First-principles data

With DFT (r2SCAN), we obtain for tetragonal Ta$_2$W$_2$Al (I4/mmm, no. 139) a DOS within ~0.2 eV of E$_F$ of 0.699 states/eV per atom.